* Ca3PdIn3Ge2 (P31m), arsenic-on-germanium substitution (As_Ge), on 1 of 6 sublattice sites: r2SCAN (remark: doubtful: the k-mesh, or the interpolation on it, may be too coarse) DOS within ~0.4 eV of E_F 0.254 states/eV per atom
* ilmenite-type magnesium metagermanate (R-3), (10-11) facet, t_film = 16.4 Å: TASK ionisation energy 6.04 eV
* KLiO (Cmce), (001) surface, 12.8 Å film: r2SCAN+D3(BJ)-ATM ionisation energy 4.35 eV
* Sc3InO (R-3m): HISS DOS within ~0.4 eV of E_F 0.599 states/eV per atom
* TaSnS3Se (P3m1), neutral S vacancy (site 1 of 3), 24-atom cell: OFR2 DOS within ~0.4 eV of E_F 0.252 states/eV per atom
* delafossite AgInO2 (R-3m), W substituting for Ag, 1 in 7: PBEsol+SOC (remark: doubtful: the moment doesn't fit the electron count, so bands are partly filled on this k-mesh) total spin moment m_s of the cell 1.602 μB, maximum local spin moment 0.916 μB, maximum absolute site-resolved orbital moment m_orb 0.527 μB
* LaIr2Ge2 (P4/nmm), (100) facet, t_film = 6.4 Å: LDA (remark: doubtful: it includes the strain energy of another functional's geometry) surface energy σ 1.60 J m-2
* Au7CuAl2 (I4/mmm): PBEsol V/N 17.1 Å³ per atom
* SrCaZn2As3 (P-1), neutral calcium vacancy (V_Ca), 28-atom supercell, elemental reference states: PBEsol E_form 3.67 eV
* Rh4NiZn (C2/m), (010) facet, t_film = 11.8 Å: HSE06 work function Φ 4.18 eV
* RhPt (P4/nmm), (110) facet, t_film = 7.7 Å: r2SCAN+SOC calculated energy band gap 0.00 eV
* Cd2ZnS2Te (Cm), (010) facet, t_film = 8.3 Å: BEEF-vdW (remark: doubtful: it includes the strain energy of another functional's geometry) surface energy σ 0.28 J m-2